Calculated properties

With PBEsol, we obtain for RhCo3Pt2(10-10) surface [P-3m1, #164] (9.2-Å-thick slab) a surface energy of 2.4 J/m².

With SevenNet-l3i5 (machine-learned potential), we obtain for V4Fe4Ir5(100) surface [I4/m, #87] (9.4-Å-thick slab) a surface energy of 2.7 J/m².

Calculations on monoclinic CsSnCl3(001) surface [P21/c, #14] (7.7-Å-thick slab) with PBEsol yield a surface energy of 0.1 J/m².

With r2SCAN+SOC, we obtain for HfTa3C2As2(11-20) surface [P3m1, #156] (8.3-Å-thick slab) (remark: doubtful: it includes the strain energy of another functional's geometry) a surface energy of 2.4 J/m².